First-principles data

crystal, symmetry, method, Debye characteristic temperature from elastic data [K]
orthorhombic Mg2AgAuO4, "Cmmm, No. 65", r2SCAN meta-GGA, 410.3
tetragonal TiCoAgAl, "P4mm, No. 99", GGA-PBEsol, 385.5
orthorhombic K2PdS2, "Cmc21, No. 36", GGA-PBEsol, 237.2
orthorhombic Au6InSn3, "Cmc21, No. 36", GGA-PBEsol, 140.7
monoclinic LaY2Lu3N6, "C2/m, No. 12", r2SCAN meta-GGA, 499.3
orthorhombic PtAg3HgCu3, "Pmmm, No. 47", SevenNet-0 (machine-learned potential), 194.1
NbV2Ga2, C2/m, GGA-PBEsol, 414.5
orthorhombic LaAgGa2, "Cmcm, No. 63", PET-OMat-S (machine-learned potential), 265.9
cubic BaSrUCoO6, "F-43m, No. 216", GGA-PBEsol, 358.5
ZnSbTe2Cl, C2/m, PET-MAD-S 1.6 (machine-learned potential), 145.7
W2AlInO8, Pmmm, PET-OMAD-S (machine-learned potential), 469.9
orthorhombic K2HfHF5, "Amm2, No. 38", SevenNet-l3i5 (machine-learned potential), 305.6
monoclinic Cs2Ga2P2O, "C2/m, No. 12", r2SCAN meta-GGA, 253.5
orthorhombic Li2SiSe3, "Cmc21, No. 36", PET-OMAD-S (machine-learned potential), 224.0
CsRbPdH2, Cmcm, HSE06 hybrid DFT, 135.4
monoclinic Nb4Co3RuAl2, "C2, No. 5", PET-OMat-S (machine-learned potential), 354.3